formula  space group  method  random-phase approximation (RPA) formation energy E_f normalized per O atom [eV]
monoclinic aluminum niobate  -  derived from the RPA on formation and cohesion (on PBEsol's orbitals)  -4.47
Ca2LaNbO6  P21  derived from the RPA on formation and cohesion (on PBEsol's orbitals)  -5.46